[MACE-MPA-0 (machine-learned potential)] Mn2NbVO8 [P2/m]: lowest optical phonon at the zone centre (negative if imaginary) = -261.5 cm⁻¹
[PBEsol] LiAgGeN2 [P-4m2]: lowest optical phonon at the zone centre (negative if imaginary) = 14.49 cm⁻¹
[r2SCAN] Ni2SiGe [Fm-3m], at 8 GPa: lowest optical phonon at the zone centre (negative if imaginary) = 147.6 cm⁻¹
[PET-OMat-S (machine-learned potential)] YPd2Ge2 [P4/nmm]: lowest optical phonon at the zone centre (negative if imaginary) = 41.57 cm⁻¹
[PBEsol] Rb2CaSe2O8 [R-3m]: lowest optical phonon at the zone centre (negative if imaginary) = -61.14 cm⁻¹, mean electronic relative permittivity = 2.926, long-wavelength refractive index (mean over directions) = 1.711, birefringence (extraordinary less ordinary index) = -0.034
[PET-MAD-S 1.6 (machine-learned potential)] Ta2Pd3Au4 [C2/m]: lowest optical phonon at the zone centre (negative if imaginary) = 60.76 cm⁻¹
[r2SCAN+rVV10] C10H14O4Pt [P-1], pressurized to 1.5 GPa: lowest optical phonon at the zone centre (negative if imaginary) = 59.36 cm⁻¹
[PET-OMat-S (machine-learned potential)] PdAu5Ag4 [Cmmm]: lowest optical phonon at the zone centre (negative if imaginary) = 47.44 cm⁻¹
[PBEsol] Sc5Au3 [P4/mmm]: lowest optical phonon at the zone centre (negative if imaginary) = 47.47 cm⁻¹
[PET-OMat-S (machine-learned potential)] Ta4Zr [I4/m]: lowest optical phonon at the zone centre (negative if imaginary) = 94.17 cm⁻¹
[LDA] TaAu [Cmme]: lowest optical phonon at the zone centre (negative if imaginary) = 47.11 cm⁻¹
[PET-MAD-S 1.6 (machine-learned potential)] Na8Ba2Bi3Sb [Pm]: lowest optical phonon at the zone centre (negative if imaginary) = 31.43 cm⁻¹
[PET-OMat-S (machine-learned potential)] Ca2SnN2 [C2/m]: lowest optical phonon at the zone centre (negative if imaginary) = -48.59 cm⁻¹
[MACE-MPA-0 (machine-learned potential)] FeCo3Ni3 [Cm]: lowest optical phonon at the zone centre (negative if imaginary) = 120.5 cm⁻¹
[PBEsol] Cu2HgSiS4 [I-42m]: lowest optical phonon at the zone centre (negative if imaginary) = 44.25 cm⁻¹
[MACE-MPA-0 (machine-learned potential)] Ag2CdPbSSe3 [Amm2]: lowest optical phonon at the zone centre (negative if imaginary) = 19.38 cm⁻¹
[r2SCAN+D3(BJ)] C2H6Hg2O6S2 [C2/c], pressurized to 4.5 GPa: lowest optical phonon at the zone centre (negative if imaginary) = 28.66 cm⁻¹
[MACE-MPA-0 (machine-learned potential)] Cu2AlIn5P4S4 [I-42m]: lowest optical phonon at the zone centre (negative if imaginary) = 59.17 cm⁻¹
[MACE-MPA-0 (machine-learned potential)] WMnFeAl [F-43m]: lowest optical phonon at the zone centre (negative if imaginary) = 164.1 cm⁻¹
[PBEsol] In2AgSb [P4/mmm]: lowest optical phonon at the zone centre (negative if imaginary) = -40.02 cm⁻¹
[PET-OMat-S (machine-learned potential)] In4Al3N2Sb5 [R3m]: lowest optical phonon at the zone centre (negative if imaginary) = -153.4 cm⁻¹
[PBEsol] Mn4FeGe [Cmmm] (remark: doubtful): lowest optical phonon at the zone centre (negative if imaginary) = 129.6 cm⁻¹
[r2SCAN] SrCuO2 [Cmmm]: lowest optical phonon at the zone centre (negative if imaginary) = 101.7 cm⁻¹
[r2SCAN] HgInAsS [R3m]: lowest optical phonon at the zone centre (negative if imaginary) = 27.55 cm⁻¹
[PBEsol] Ru3Ni [Pmm2]: lowest optical phonon at the zone centre (negative if imaginary) = 140.4 cm⁻¹
[SevenNet-l3i5 (machine-learned potential)] Eu2H3I [P-3m1]: lowest optical phonon at the zone centre (negative if imaginary) = 61.07 cm⁻¹
[PBEsol] In2Ga2AsSb3 [P3m1]: lowest optical phonon at the zone centre (negative if imaginary) = 25.59 cm⁻¹
[PET-OMat-S (machine-learned potential)] Au3GaTe4 [I-42m]: lowest optical phonon at the zone centre (negative if imaginary) = 36.14 cm⁻¹
[PET-OMAD-S (machine-learned potential)] LiBa2AuAs2 [P-6m2]: lowest optical phonon at the zone centre (negative if imaginary) = 58.25 cm⁻¹
[HSE06+D3(BJ)] C7H13Cl2N [P212121], pressurized to 2 GPa: lowest optical phonon at the zone centre (negative if imaginary) = 34.13 cm⁻¹
[PET-OMat-S (machine-learned potential)] UMn2 [Cmcm] (remark: doubtful: it relaxed to a cell whose proportions differ from the given one's by over 8%): lowest optical phonon at the zone centre (negative if imaginary) = 25.83 cm⁻¹
[rVV10] S2As2O9 [P21/c], pressurized to 1 GPa: lowest optical phonon at the zone centre (negative if imaginary) = 30.05 cm⁻¹